Calculated properties

Crystal  Symmetry  Case  Theory  Result  measured
NbWFe2Co8  P-4m2  1 + 1 superlattice  LDA (VWN)  density of electronic states g(E) within roughly 0.4 eV on either side of the Fermi level 1.346 states/eV per atom; degree of spin polarisation around EF -47.50 %; maximum atom-resolved spin moment 2.459 Bohr magnetons  -
TlKCdO2  I4mm, No. 107  -  r2SCAN meta-GGA  cell volume per atom 21.4 Å³/atom  -
YPtNiIn  P63mc  -  HSE06 hybrid DFT  density of electronic states g(E) within roughly 0.4 eV on either side of the Fermi level 0.477 states/eV per atom  -
body-centered cubic molybdenum  -  -  HSE06 hybrid DFT  density of electronic states g(E) within roughly 0.4 eV on either side of the Fermi level 0.472 states/eV per atom; G_Hill 143.9 GPa; Hill Young's modulus EH 370.1 GPa; c11 539.7 GPa; c12 162.1 GPa; c44 119.9 GPa  shear modulus 122 GPa (bcc), Young's modulus 317 GPa (bcc, 293 K), C11 463.7 GPa (bcc, 298 K), C12 176 GPa (single crystal, 293 K, ultrasonic), C44 109 GPa (single crystal, 293 K)